Calculated properties

YNbO4(010) (C2/c) with a LaNbO4(010) (C2/c) overlayer was studied in r²SCAN+rVV10 with HSE06 band edges, where its barrier height for holes going from LaNbO4 to YNbO4 equals 0.0814 eV and its barrier height for electrons going from YNbO4 to LaNbO4 equals 0.159 eV.